Simulation summary

wurtzite GaN (space group P6_3mc), interstitial F next to a missing Ga atom, net spin 1 μB at charge -1 and 0 μB at charge -2 / r2SCAN (remark: the spin is unsure; such values missed their lab check) / relaxation energy (charge -1, from the geometry of charge -2) 0.35 eV / Huang Rhys factor (charge -1, from the geometry of charge -2) 8.9 / effective phonon energy (charge -1, along the -1/-2 configuration coordinate) 27 meV / relaxation energy (charge -2, from the geometry of charge -1) 0.50 eV / Huang Rhys factor (charge -2, from the geometry of charge -1) 13 / effective phonon energy (charge -2, along the -1/-2 configuration coordinate) 33 meV
an O vacancy near the interface of amorphous Hf0.5Zr0.5O2 on amorphous SiO2, 5.4 Å into the amorphous SiO2 from interface 1, total charge 0, reaction: Si-Si + H2 → Si-H + H-Si / r²SCAN+rVV10 (remark: one path at one site in one model; not checked against measurements) / forward barrier 3.27 eV
CH3I–MoSi2(110) adsorption system (tetragonal substrate, molybdenum/silicon surface termination) / r²SCAN+rVV10//rev-vdW-DF2 (remark: the same calculation in rev-vdW-DF2 missed its lab check on binding energies) / harmonic free energy of adsorption at 10 Pa (200 °C) 0.07 eV / harmonic free energy of adsorption at 10 Pa (300 °C) 0.29 eV / harmonic free energy of adsorption at 10 Pa (400 °C) 0.51 eV
bare tungsten (110) substrate, band of the antisymmetric C-H stretch of CH3 bonded to C (2 modes per cell) at the reacting site after the step EtSH → SEt* + H* (EtSH dissociates at a bond to H), 1.1 nm² cell / PBEsol (remark: not checked against measurements; the product may have lower forms) / infrared intensity (per cell, field normal to the surface) 2.7 km/mol
clean monoclinic HfO2(001) slab, F atom (bonded to S, and to Hf of the surface) of intact adsorbed SF6, coverage 0.95 per nm² / r²SCAN ΔSCF on r²SCAN+rVV10 geometries (remark: its lab check passed, but had no case like this; the surface is metastable, as it has a lower form) / core-level F 1s binding energy (from the vacuum level of the adsorbate-free surface, calibrated to one measured line) 694.33 eV
the gas-phase protolysis WOCl4 + HBr → WOBrCl3 + HCl / ωB97M-V//ωB97X-D3(BJ) (remark: this method missed its lab check on transition metals' reaction enthalpies) / reaction enthalpy at 298 K 1.6 kJ/mol / Gibbs energy of reaction at 100 °C and 1 bar -2.2 kJ/mol / Gibbs energy of reaction at 200 °C and 1 bar -3.2 kJ/mol / Gibbs energy of reaction at 300 °C and 1 bar -4.1 kJ/mol / Gibbs energy of reaction at 400 °C and 1 bar -5.1 kJ/mol
fluorinated rutile SnO2(110), with 9.3 F per nm², reaction Sn(SCH3)3* + F* + CH3SH(g) → Sn(SCH3)4* + HF(g) at a top Sn atom (originally bonded to 5 O and 1 F), 1.29 nm² cell / RPBE//r²SCAN+rVV10 (remark: not checked against measurements; a state may be metastable; sensitive to the slab's thickness) / reaction energy of the ligand's uptake 1.21 eV
conversion of surface-bound Ir(N,N′-dimethylacetamidinato)(CO)2 into Ir(CH3NC(CH3)NCH2)(CO)2* and an adsorbed H atom on a (111) iridium surface with 11.2 coadsorbed Al atoms per nm², 1.61 nm² cell, Me-amd: N,N'-dimethylacetamidinate / harmonic transition-state theory on rev-vdW-DF2 (remark: this method missed its lab check on clean surfaces' barriers; the surface itself rearranges; an adsorbed state may be short-lived; the barrier may be far too high, as the path may not begin at the reactant's lowest pose; the search may have missed a lower arrangement of the layer; only an estimate, as no saddle converged; may be too fast, as any rise to the separated fragments isn't counted) / log10 of the forward rate constant in s⁻¹ (200 °C) -0.6 / log10 of the forward rate constant in s⁻¹ (300 °C) 1.8 / log10 of the forward rate constant in s⁻¹ (400 °C) 3.5
α-cristobalite SiO2(101) slab with single (Q3) silanols at a coverage of 4.9 nm⁻², Cu atom (in C5H7CuO2; bonded to 2 O, and to O of the surface) of the adsorbed product of the step O-H* + Cu(acac)2 → O-Cu(acac)* + Hacac, coverage 0.61 per nm² / PBEsol ΔSCF on r²SCAN+rVV10 geometries (remark: its lab check passed, but had no case like this; its calibration, in a metal, may not carry over; the product may have lower forms; less sure, as electrons probably drifted into a level that the hole pulls down; about the mean of a spin-split line; less sure for a transition metal in a compound) / core-level Cu 2p3/2 binding energy (from the vacuum level of the adsorbate-free surface, calibrated to one measured line) 939.10 eV
gaseous Mo(O)HCl, name: chlorohydridooxomolybdenum / binary-encounter-Bethe (BEB) theory on G0W0 levels//ωB97X-D3(BJ) (remark: not checked against measurements) / total electron-impact ionization cross section at 70 eV 10.1 Å² / total electron-impact ionization cross section at 100 eV 9.89 Å² / total electron-impact ionization cross section at 200 eV 7.96 Å² / total electron-impact ionization cross section at 500 eV 4.74 Å² / total electron-impact ionization cross section at 1000 eV 2.89 Å²
t-Hf0.5Zr0.5O2 (100) slab in vacuum (P42/nmc, 8 cation layers), indexed on a 3.6 × 3.6 × 5.2 Å cell, Hf and Zr in alternate planes, with 2 × (O replaced by 2 F) on each face per 37 Å² cell / one-shot HSE06 on r²SCAN+rVV10 orbitals and geometries (remark: not checked against measurements; the bare film is only metastable; it may have no barrier to the lower form; only metastable) / energy change from the bare film (per O replaced by 2 F, taking up HF and giving off H2O, negative if favorable) -2.324 eV / change in ionisation energy from the bare film (from the bulk band edge, mean of both faces) 2.68 eV
a shorted capacitor of polar (Pca21) Hf0.5Zr0.5O2 (111) between Rh(111) electrodes, 6 cation planes thick, ordered alloy, fcc Rh strained to fit the film, abrupt single-domain model, polarization counted from cubic fluorite, with 1/2 F added for each outermost cation at its top interface, polarized away from the top interface, planes counted from the interface that the polarization points away from / r²SCAN+rVV10 (remark: not checked against measurements) / out-of-plane polar cation-anion offset in cation plane 1 0.40 Å / out-of-plane polar cation-anion offset in cation plane 2 0.16 Å / out-of-plane polar cation-anion offset in cation plane 3 0.17 Å / out-of-plane polar cation-anion offset in cation plane 4 0.17 Å / out-of-plane polar cation-anion offset in cation plane 5 0.17 Å / out-of-plane polar cation-anion offset in cation plane 6 0.23 Å